bare Mo(110) versus amorphous TiO2 with 4.1 OH per nm², initial uptake of bis(acetylacetonato)dioxomolybdenum with no inhibitor, precursor at 10 Pa
functional: transition-state theory on r2SCAN+rVV10 (no better than guessing on published processes)
remark: this method missed its lab check on sticking probabilities; first steps on ideal surfaces, not a film's selectivity; one patch of a glass that a learned potential made; this approach missed its lab check on selectivity; uptake on Mo(110) may be too high
log10 of the Mo(110)/TiO₂ uptake rate ratio at 150 °C: 0.0
log10 of the Mo(110)/TiO₂ uptake rate ratio at 250 °C: 0.2
log10 of the Mo(110)/TiO₂ uptake rate ratio at 350 °C: 1.1